First-principles data

[rev-vdW-DF2] Mo(NH2)(PF3)(ads) on β-Mo2N(001) (Mo/N-term.) (remark: some starts fell apart, so it may be short-lived): work function change on adsorption (one adsorbate per 1.08 nm²) = 0.08 eV
[rev-vdW-DF2] Ni(CH3N(CH3)CH2C(CH3)O)(dmap) adsorbed on Al/Ni-terminated NiAl(110) precovered with 4.9 Al(CH3) per nm², 1.64 nm² cell, dmap: 1-dimethylamino-2-propoxide (remark: close to its periodic image, so may depend on the cell's size): work function change on adsorption = -0.58 eV, highest harmonic wavenumber of the adsorbate = 3100 cm-1
[rev-vdW-DF2] MoO2I2 adsorbed on Mo(110) precovered with 10.7 H per nm², 1.12 nm² cell (remark: it may split as it lands): work function change on adsorption = 0.25 eV
[rev-vdW-DF2] atomic Al adsorbed on Al/Sc-terminated Al3Sc(111) precovered with 15.3 Al per nm², slab cell with a surface area of 2.03 nm² (remark: an adsorbed state may be short-lived): work function change on adsorption = -0.01 eV, highest harmonic wavenumber of the adsorbate = 217 cm-1
[r2SCAN+rVV10] Hf(NEtMe)4 adsorbed on bare Al(111), 0.69 intact molecules per nm²: work function change on adsorption = -1.28 eV
[rev-vdW-DF2] Rh(CH2CHCH2)(CH2CHCH)(ads) on (Al,Rh)-terminated RhAl(110) with preadsorbed Al (11.9 nm⁻²), slab cell with a surface area of 1.01 nm²: work function change on adsorption = -0.71 eV, highest harmonic wavenumber of the adsorbate = 3126 cm-1